Computed values

- Na2PdS2 in Cmc21: DFT-LDA calculated lowest direct bandgap 1.294 eV
- CaGaIrZn in R3m, #160: r²SCAN volume 20.7 Å3/atom
- AsCs2K2Mg4Sb3 in I4mm, #107: PET-OMat-S+D3(BJ) (machine-learned potential) volume 32.2 Å3/atom
- AlGaSc in P4/nmm, #129: r²SCAN ρ(300 K) 24.1 micro-ohm cm
- Br6IrK2Li in P-3m1, #164: PET-OMat-S (machine-learned potential) volume 32.1 Å3/atom
- Ga5InSb6 in Pmm2, #25: GGA-PBEsol Debye temperature from elastic constants 236.4 K
- ScAg2GaS4 in I-4: r2SCAN+D3(BJ)-ATM E_f -1.01 eV per atom
- NaBeP in P4/nmm: DFT-LDA calculated bandgap 1.46 eV
- ZrSc7As4 in I-42m: PET-OMat-S (machine-learned potential) C44 51.69 GPa, ν (Hill average) 0.254, polycrystalline longitudinal elastic wave velocity vl 5.648 km/s, isotropic aggregate VS 3.242 km/s, Debye temperature from elastic constants 393.6 K
- AlHf4Ru in I422, #97: GGA-PBEsol volume 19.1 Å3/atom
- BaSn3Te4 in Cmmm, #65: PET-MAD-S 1.6 (machine-learned potential) wavenumber of the lowest-lying optical phonon at the Brillouin zone centre (negative if imaginary) -65.52 cm⁻¹
- chalcopyrite AgAlSe2, [100] axis strained uniaxially by -2%: PET-OMAD-S (machine-learned potential) energy relative to the unstrained structure 0.925 meV/atom, longitudinal stress in uniaxial tension (+) or compression (−) -0.614 GPa
- CdHgPb4S4Se2 in P1, #1: WC (remark: doubtful: it includes the strain energy of another functional's geometry) E_f -0.43 eV per atom
- Cd2Lu in P6/mmm, #191: r²SCAN density of states N(E) averaged over approximately EF ± 0.2 eV 0.573 states/eV per atom, average electron speed at the Fermi level 6.798 10⁵ m/s, direction-averaged ωp 6.099 eV, bare in-plane plasma frequency ωp,ab 5.456 eV, unscreened plasma frequency along c 7.217 eV, direction-averaged ρλ 10.39 10⁻¹⁶ Ω m²
- B4InP5 in R3m, #160: r2SCAN+SOC E_f -0.24 eV per atom
- AgInMg2Se4 in I-42m, #121, at p = 1 GPa: r²SCAN static dielectric constant ε0 8.0
- BaCoNiP2 in I-4m2, #119: GGA-PBEsol K0 87 GPa
- high-temperature hexagonal Al2BaO4, uniaxial ε_[0001] = +3%, ε⊥ = 0: B1WC calculated bandgap 5.41 eV; vs experimental value: unstrained Al2BaO4 (P63): band gap 5.8 eV (approximate)
- Sn3C in R-3m: HSE (remark: doubtful: it includes the strain energy of another functional's geometry) E_f 0.76 eV per atom
- BaCu2Si in P6_3/mmc, #194: r2SCAN+SOC E_f -0.30 eV per atom
- Ni2W in Immm, #71, under biaxial strain of -1% in the (001) plane: GGA-PBEsol density of states N(E) averaged over approximately EF ± 0.2 eV 0.593 states/eV per atom, average electron speed at the Fermi level 4.138 10⁵ m/s, energy relative to the unstrained structure 3.912 meV/atom, average in-plane stress (tensile positive) -5.331 GPa
- B2Ir in Pmmn, #59: RPA@r2SCAN E_f -0.05 eV per atom
- AgCuSb in F-43m: GGA-PBEsol wavenumber of the lowest-lying optical phonon at the Brillouin zone centre (negative if imaginary) 87.05 cm⁻¹
- In2S3Y in P-3m1, #164, at the lattice parameters of YSc2S3: GGA-PBEsol wavenumber of the lowest-lying optical phonon at the Brillouin zone centre (negative if imaginary) 108.0 cm⁻¹